Calculated properties

- Mo5Si3 (I4/mcm), 0.2 at.% excess Mo: PBEsol + dilute-defect thermodynamics (remark: the same calculation in r2SCAN missed its lab check on diffusion in compounds; a lower path may exist) Q_eff for c-axis diffusion via divacancies at 300 °C, E_f + Em 4.46 eV